Simulation summary

At the r2SCAN meta-GGA level, Hf₄MoGe₃ (space group I4/mcm) shows a volume of 17.9 Å³ per atom.
According to r2SCAN meta-GGA, ScTi₃Co₂Ni₆ (space group Cm) (remark: doubtful: a missing or small moment may come from starting with too little spin, or none) has a volume of 12.4 Å³ per atom.